Simulation summary

| Compound | Method | Result |
|---|---|---|
| CH<sub>3</sub>CH<sub>2</sub>C(C)O adsorbate on Mo(321) | rev-vdW-DF2 | Bader net charge Q<sub>ads</sub> -1.48 e; adsorbate-induced work function change, one adsorbate per 1.11 nm² -0.18 eV; wavenumber of the stiffest harmonic adsorbate mode 3019 cm-1 |
| atomic O on Ru(0001) | rev-vdW-DF2 | Bader net charge Q<sub>ads</sub> -0.87 e; adsorbate-induced work function change, one adsorbate per 1.02 nm² 0.04 eV; wavenumber of the stiffest harmonic adsorbate mode 467 cm-1 |